When a free-standing Hf0.5Zr0.5O2 slab (parent phase: polar orthorhombic Pca21, orientation: (001), cation layers: 4) (Ps along c, interleaved Hf and Zr atomic layers, H⁺(ads) on the negative surface and OH⁻(ads) on the positive, 1 each per 26 Å² cell) is calculated with r2SCAN+rVV10 (remark: not checked against measurements; sensitive to the arrangement of H), the vacuum level (VL) offset of the +P face with respect to the −P face is 0.05 eV.
When oxygen vacancy in amorphous gallium–zinc oxide (Ga:Zn atomic ratio 1:2) (sample #7, 156 atoms) is calculated with DD-PBE0 (remark: a learned potential made the glass; not checked against measurements), the defect level +2/0 below EC (positive = below the CBM), with each charge state at its minimum-energy site is 0.53 eV.
When Sc-terminated ScSi(010) with one Si atom 2.1 Å below the surface replaced by Cl (axes c < a < b) is calculated with rev-vdW-DF2 (remark: run without spin, though it may be magnetic), the Cl z-coordinate relative to the top atoms of the clean slab (positive towards vacuum) is -2.65 angstrom, the off-site relaxation distance of chlorine is 0.58 angstrom, the r(Cl–nearest Sc) is 2.38 angstrom, the Bader effective charge of Cl is -0.98 e and the maximum relaxation distance of any host atom is 0.23 angstrom.
When a C–N defect pair (C_O–N_O) in monoclinic hafnia [P2_1/c] (charge +2, at a 3-fold site of O, C1 symmetry, atom: the defect's N, with 1 C and 3 Hf as neighbours) is calculated with DFT (r2SCAN), the largest wavenumber from the one-atom partial Hessian (rest of the lattice frozen) is 1179 cm⁻¹, the second-highest vibrational wavenumber from the single-atom partial Hessian (all other atoms frozen) is 420 cm⁻¹ and the lowest vibrational wavenumber from the single-atom partial Hessian (all other atoms frozen) is 375 cm⁻¹.
We ran transition-state theory on ωB97M(2)//PBE0-D3(BJ) on the gas-phase reaction As(vinyl)3 → AsH(vinyl)2 + C2H2 (remark: not checked against measurements) and found that its decadic logarithm of k∞ in s⁻¹ at a temperature of 200 °C is -25.6, its decadic logarithm of k∞ in s⁻¹ at a temperature of 300 °C is -18.9 and its decadic logarithm of k∞ in s⁻¹ at a temperature of 400 °C is -14.1.
We ran PBE0-D3(BJ) on the gas-phase reaction Cu(dmae)2 → Cu(dmae) + dmae (dmae: 2-dimethylaminoethoxo) (remark: not checked against measurements) and found that its bond dissociation enthalpy at 298 K is 344.5 kJ/mol and its molar reaction entropy Δ_rS_m at 298 K and 1 bar is 222 J/(mol K).
When the reaction Ru(dmbd)(CO)2* + H2 → Ru(dmbd)(CO)2(H2) (which leaves the surface) on β-Si3N4(0001) with 6.0 OH and 6.0 NH per nm², carrying the product of Ru(dmbd)(CO)3 → Ru(dmbd)(CO)2* + CO (1.50 nm² cell, gas at 10 Pa) is calculated with transition-state theory on HSE06-D3(BJ)//r2SCAN+rVV10 (remark: not checked against measurements; the saddle may be that of another motion; the slab has a lower form), the Arrhenius activation energy Ea with the adsorbed state as initial state, T = 250 °C is 0.46 eV, the log k (base 10, k in s⁻¹) for the surface reaction from the adsorbed state at 250 °C is 8.0, the log10 of the backward rate constant (s⁻¹) at 250 °C is 7.4 and the log10 of the reactive sticking coefficient at 250 °C is -4.7.
When gaseous V(NH2)⁺ (quartet, cation of: amidovanadium) is calculated with ωB97X-D3(BJ), the net atomic charge of vanadium in the Hirshfeld scheme is 1.00 e, the net Hirshfeld charge on the amido (NH2) group is 0.00 e, the V Hirshfeld spin population is 3.06 and the Hirshfeld spin population of the amido group is -0.06.
We ran rev-vdW-DF2 on an ordered monolayer of the amine C10H6F17N (R-NH2 → RNH2*, R = 1H,1H,2H,2H-perfluorodecyl) on clean W(110) (Γ = 2.36 molecules nm⁻², 1/cell) (remark: this kind of calculation missed its lab check; such tilts were far too large) and found that its θ_tilt of the chains (vs surface normal) is 56 degrees.
We ran DFT (r2SCAN) on the Σ83 (119)[1-10] symmetric tilt grain boundary in fcc Ir (remark: this method missed its lab check) and found that its grain boundary energy per unit area is 1.748 J/m2 and its area-normalized excess volume is 0.29 angstrom.
We ran HSE06 ΔSCF on a Hf atom (bonded to 8 O at 2.07 to 2.44 Å; 1.1 Å into the orthorhombic HfO2 from the interface) in a stack of orthorhombic HfO2(100) film on an amorphous SiO2 substrate (remark: atoms' shifts narrowly missed their lab check; one small model of the interface; the frozen core made Hf's shifts 21% too large in test molecules) and found that its Hf 4f XPS chemical shift referenced to the mean line in the interior of the orthorhombic HfO2 is 0.43 eV.
When an O atom (bonded to 1 Ga and 2 Zn; 3.07 Å from the defect) at an O vacancy holding two H (charge 0; as two H on metals; the missing O was bonded to 1 Ga and 2 Zn; nearest metals Zn at 1.5 Å, Zn at 2.7 Å, Zn at 2.8 Å, Zn at 3.5 Å and Ga at 3.5 Å) in amorphous InGaZnO4 is calculated with LAK on r2SCAN geometries (remark: such values missed their lab check; a learned potential made the glass; the structure isn't a minimum in HSE06; includes a lasting rearrangement of the glass), the C_Q(¹⁷O) is -2.32 MHz.
When H2O on Si-precovered (16.1 nm⁻²), Si-terminated CoSi2(111) (supercell area of 1.12 nm²) is calculated with rev-vdW-DF2, the q_ads (Bader) is -0.03 e, the ΔWF on adsorption is 0.10 eV and the harmonic ν_max of the adsorbate is 3676 cm⁻¹.
We ran LAK on r2SCAN geometries on an O atom (neighbours Ga at 1.87 Å (which has 3 O), Ga at 1.89 Å (4 O), In at 2.21 Å (5 O); 2.8 Å from the defect) at an O vacancy (charge +1; the missing O was bonded to 3 Ga; nearest metals Ga at 1.7 Å, Ga at 2.1 Å, Ga at 2.4 Å, Ga at 3.4 Å and In at 3.6 Å) in amorphous InGaZnO_x (In/Ga/Zn molar ratio 1/4/1) (remark: not checked against measurements; a learned potential made the glass; this form is never the stable one in HSE06) and found that its contact hyperfine parameter for O-17 is -42.6 MHz, its principal ¹⁷O HFCC (smallest in magnitude) is -35.8 MHz, its principal value of A(¹⁷O) with the second-largest magnitude is -35.8 MHz and its largest-magnitude ¹⁷O A-tensor principal component is -56.1 MHz.
We ran a collision-limit estimate on ωB97M(2)//PBE0-D3(BJ) on the gas-phase reaction SiMe3(OMe) → SiMe3 + OMe (remark: not checked against measurements) and found that its log10(k∞,max/s⁻¹) at 200 °C is -35.8, its log10(k∞,max/s⁻¹) at 300 °C is -26.3 and its log10(k∞,max/s⁻¹) at 400 °C is -19.6.
We ran r2SCAN with semicore states on an O atom (bonded to 2 In and 1 Ga at 1.90 to 2.18 Å) in amorphous In-Ga oxide (In:Ga = 3:1) (defect-free, quenched sample 2) (remark: such values missed their lab check; a learned potential made the glass) and found that its C_Q(¹⁷O) is 4.47 MHz.
We ran ωB97M-V//ωB97X-D3(BJ) on dissociative electron attachment to gas-phase HfCl4(AsH3) yielding HfCl3(AsH3)⁻ + Cl (remark: not checked against measurements; a ground state's spin is unsure) and found that its thermodynamic threshold energy at 0 K is 4.10 eV.
We ran DFT (LDA) on wurtzite ZnO containing 50 at.% magnesium relative to total cations ((0001) film with εxx = εyy = +2% in the film plane, one Zn24Mg24O48 SQS supercell, all dipoles reversed together via the layered hexagonal structure) (remark: not checked against measurements) and found that its activation barrier for ferroelectric switching is 71.1 meV per formula unit and its energy difference between the reversed and initial states at fixed dopant positions is 0.0 meV per formula unit.
When the reaction Ni(acac)2* + H* → Ni(acac)* + Hacac* on Ni/Si-terminated NiSi(111) precovered with 2.6 H per nm² (1.54 nm² cell, Hacac: acetylacetone (enol), acac: acetylacetonate) is calculated with RPBE//rev-vdW-DF2 (remark: the layer rearranges into a higher form than its reference, and a lower one may exist; only an estimate, as no saddle converged), the activation barrier from reactants adsorbed at infinite separation is 1.41 eV.
When the gas-phase ion-pair formation e⁻ + C3H8 → iPr⁺ + H⁻ + e⁻ (parent molecule: propane) is calculated with CCSD(T)//ωB97X-D3(BJ) (remark: not checked against measurements), the thermodynamic threshold energy at 0 K is 10.85 eV.
We ran HSE06 on r2SCAN geometries on an In atom (neighbours O at 2.06, 2.07, 2.10, 2.30 and 2.34 Å; nearest metal Ga at 3.08 Å; 5.64 Å from the defect) at an O vacancy (charge +1; the missing O was bonded to 1 In and 2 Zn; nearest metals Zn at 2.0 Å, Zn at 2.3 Å, In at 2.3 Å, Ga at 3.3 Å and Ga at 3.5 Å) in amorphous InGaZnO_x (In/Ga/Zn molar ratio 1/1/2) (remark: a learned potential made the glass; it may ionize in a larger cell; this form is never the stable one in HSE06) and found that its spin-up minus spin-down s-electron count in the atomic PAW sphere is 0.004 electrons, its p spin population ρp inside the atom's PAW sphere is 0.001 electrons and its d-projected spin population within the atomic PAW sphere is 0.000 electrons.
When an ordered monolayer of the phosphonic acid C6H7O3P (R-PO(OH)2 → RPO3H* + ½ H2, R = phenyl) on clean Cu(111) (Γ = 3.64 molecules nm⁻², 1/cell) is calculated with optB88-vdW on rev-vdW-DF2 geometries (remark: this kind of calculation missed its lab check; such changes were mostly too negative; noisy by about 0.05 eV), the overlayer-induced change in work function ΔW is -1.25 eV.
We ran HSE06 on r2SCAN+rVV10 geometries on perovskite SrTiO3 with 1 Ti replaced by Si in a supercell of 4 formula units (fully relaxed, space group P4/m) (remark: not checked against measurements) and found that its calculated band gap is 3.36 eV.
When the aqueous cleavage of the In-Sb bond of InCl2(H2O)-SbH2 (a cluster model of InSb) by HCl (3 further explicit waters, etchant at 1 mol/L, its parts already together, a path on which the metal first binds the new group) is calculated with ωB97M-V/C-PCM//B3LYP-D4 (remark: this method missed its lab check; in ωB97M-V/SMD it lies below a neighboring minimum, so is no barrier from that side; includes the metal's uptake of water; the metal may hold too few waters), the free energy of the third transition state (In-Sb bond breaking) with respect to the isolated reactants at 25 °C is 1.2 kJ/mol.
We ran HSE06+D3(BJ)//r2SCAN+rVV10 on 2-atom Ru cluster on clean Ge(100), p(2×2) asymmetric-dimer reconstruction (lowest energy found, reactions with the surface allowed) (remark: the same calculation in r2SCAN+rVV10 missed its lab check; an atom lies within the surface; it reacts with the surface, and a lower structure may well be missing; the program warned about an electronic state) and found that its binding energy per atom relative to free atoms (positive = bound) is 4.43 eV.
When interstitial As in alpha-quartz GeO2 [P3121] is calculated with r2SCAN with HSE06 band edges (remark: a lower state may be missing; an unsure finite-size correction; the host's gap may be too narrow; the carriers probably lie mostly on the host's atoms), the (+3/+1) thermodynamic transition level above the valence band edge is 2.59 eV and the (+3/+1) thermodynamic transition level below the conduction band edge is 2.89 eV.
We ran HSE06-D3(BJ)//r2SCAN+rVV10 on the etch step (*Si)(*SiH)2SiH + HF(g) → (*SiH)2SiHF + *SiH (HF breaking the Si-Si back bond) on Si(110) surface with each topmost Si atom bonded to one H atom (cell area 1.25 nm²) (remark: not checked against measurements) and found that its adsorption energy E_ads before reaction (negative = exothermic) is -0.12 eV and its E(product) − E(separated reactants) is -0.42 eV.
When the etch step (*Ge)2(*SiBr)GeBr → (*Ge)2GeBr2 + *Si (Br moving from its neighbour; once the site has reacted with 1 Br2) on bare Si0.5Ge0.5(100), with buckled dimers (p(2×2)) (1.22 nm² supercell) is calculated with rev-vdW-DF2//r2SCAN+rVV10 (remark: r2SCAN+rVV10 missed its lab check on barriers; a higher saddle may lie on the way; one random arrangement of the alloy; other bonds change too; the product isn't quite the equation's; the saddle covers only a later part of the step; the saddle covers only part of the step), the reverse reaction barrier is 0.13 eV.
When Sr-doped polar orthorhombic HfO2 (Pca2₁) with Sr on 3.12% of cation sites and charge-compensating vacancies on 1.56% of O sites ((111) film, +3% biaxial strain, one Hf31SrO63 SQS, lowest-barrier unconstrained switching path found, 32 f.u.) is calculated with r2SCAN+rVV10 (remark: not checked against measurements; the path passes a structure below both polar states), the activation barrier for ferroelectric switching is 20.9 meV per formula unit.
When wurtzite AlN containing 41.7 at.% scandium relative to total cations ((0001) film, -3% epitaxial strain, one Al28Sc20N48 SQS supercell, single-domain state) is calculated with DFT-PBEsol (remark: not checked against measurements), the effective piezoelectric coefficient d33,f of a clamped film along the film normal is 7.61 pm/V.
When interstitial B diffusion in 4H-silicon carbide [P6_3mc] (path: the lowest for long-range travel within one plane, charge +3) is calculated with DFT (r2SCAN) (remark: not checked against measurements), the migration energy barrier is 1.38 eV.
When the gas-phase reaction Ge(OtBu)4 → Ge(OH)(OtBu)3 + Me2C=CH2 is calculated with transition-state theory on PBE0-D3(BJ) (remark: not checked against measurements), the decadic logarithm of k∞ in s⁻¹ at a temperature of 200 °C is -10.2, the decadic logarithm of k∞ in s⁻¹ at a temperature of 300 °C is -5.9 and the decadic logarithm of k∞ in s⁻¹ at a temperature of 400 °C is -2.8.